Simulation summary

PbZnSe2 (lead zinc selenide) (R3m), constrained to the PbCdSe2 lattice
functional: DFT-LDA
average electron effective mass: 0.24 m₀